MnRu2As (Fm-3m) by TM -> DOS near E_F (about ±0.4 eV) 0.549 states/eV per atom, spin polarization around the Fermi energy 87.98 %, maximum site-projected spin moment 3.342 Bohr magnetons
La5Ag4Cu (P4/mmm) by r2SCAN -> DOS near E_F (about ±0.4 eV) 0.967 states/eV per atom